Calculated properties

With HSE06 hybrid DFT, we obtain for PtRhSBr5 (P-1) a calculated direct gap Eg^dir of 1.85 eV.
With scattering in proportion to the density of states in r2SCAN with spin-orbit coupling, we obtain for RbLiCd2Bi2 (P-3m1) (temperature: 600, doping: 20) a thermoelectric power for 10²⁰ electrons/cm³ at 600 K assuming a relaxation time inversely proportional to the density of states of -42 μV K⁻¹ and a Seebeck coefficient α at 600 K for 10²⁰ cm⁻³ hole doping with relaxation time τ ∝ 1/DOS of -31 μV K⁻¹.
With r2SCAN+rVV10, we obtain for delafossite CuInO2 (R-3m) a net magnetic moment μ of 0.00 Bohr magnetons per atom.
Calculations on In₅Cu₂Li₃O₁₀ (R-3m, #166) with r2SCAN meta-GGA yield a net magnetic moment μ of 0.00 Bohr magnetons per atom.
Calculations on Sn₄Mo₃Y₂ (Immm, #71) with r2SCAN meta-GGA (remark: the magnetic order is undecided) yield a largest atomic magnetic moment of 0.47 Bohr magnetons, a saturation magnetic polarisation Js of 0.05 T, an absolute value of the spin polarization at EF of 16 % and an energy by which FM order is favored over the best competing order of 0.0 meV per magnetic atom.
With r2SCAN meta-GGA, we obtain for MgZn2P2 (P-3m1) a static dielectric constant of 25.4.
Calculations on La3NiPt4 (P-6) with r2SCAN meta-GGA yield a volume of 21.8 Å³/atom.
Calculations on 3R-tungsten disulphide (R3m, #160) with r2SCAN+D4 yield an electron effective mass of 0.59 m_0.
With r2SCAN meta-GGA, we obtain for PbTlOF (Pmc2₁, #26) a high-frequency dielectric constant of 5.36.
With r2SCAN meta-GGA, we obtain for Zn2Pt3O8 (R-3m) a mass per unit volume of 9.34 g/cc, a decomposition energy ΔEd (compound minus competing phases) of 97 meV/atom and an atomisation energy per atom of 4.14 eV/atom.
Calculations on Rh3Se8 (R-3) with r2SCAN meta-GGA yield a mass per unit volume of 7.16 g/cc, a decomposition energy ΔEd (compound minus competing phases) of -34 meV/atom, an atomisation energy per atom of 3.78 eV/atom and an electronic density of states at the Fermi level N(EF) of 0.27 per eV per atom.
With r2SCAN meta-GGA, we obtain for OsTi₂ (P-3m1, #164) a smallest principal value of the plasma frequency tensor of 3.91 eV, a maximum plasma frequency over all directions of 4.06 eV, a square root of the Fermi-surface average of v_F² of 3.18 10⁵ m/s, a ρ × λ of 11.6 10⁻¹⁶ Ω m², a minimum ρλ over the transport axes of 11.2 10⁻¹⁶ Ω m² and a product of bulk resistivity and mean free path along the least favourable axis of 12.4 10⁻¹⁶ Ω m².
Calculations on Al₆AuDy₂Si₄ (R-3m, #166) with PBEsol, quasi-harmonic to first order yield an average linear thermal expansion coefficient from 300 to 1000 K calculated with PBEsol of 10.7 10⁻⁶/K, an average linear thermal expansion coefficient at room temperature (PBEsol) of 9.8 10⁻⁶/K, a thermodynamic Gruneisen parameter γth from PBEsol at room temperature of 1.36 and a PBEsol thermal pressure coefficient at room temperature of 2.62 MPa/K.
Calculations on TlK₂Sb (Fm-3m, #225) with HSE06 hybrid DFT yield a net magnetic moment μ of 0.00 Bohr magnetons per atom.
With r2SCAN meta-GGA, we obtain for tellurium trioxide (Pnma, #62) a formation energy of -0.92 eV/atom. As measured, TeO3 (R-3c) has a formation enthalpy of -348 kJ/mol (298 K).
With Boltzmann equation in PET-MAD, on a structure that the potential relaxed and DFT didn't, we obtain for BaInPCl (R-3m) (temperature: 300) a mean lattice thermal conductivity κL at room temperature (BTE, machine learning potential) of 2.45 W m⁻¹ K⁻¹, a κL,avg (300 K, isotopically pure, BTE, MLIP) of 2.47 W m⁻¹ K⁻¹, a mean relative phonon linewidth at room temperature (BTE, machine-learning potential) of 1.9 %, a κC/(κP + κC) at room temperature (phonon BTE, ML potential) of 3 %, a fractional four-phonon scattering rate Γ4/Γ_tot of heat-carrying phonons at room temperature from the Boltzmann transport equation (BTE) using an ML interatomic potential of 10 % and a phonon mean free path at 50% cumulative lattice thermal conductivity at room temperature (BTE, machine-learning potential) of 30.6 nm.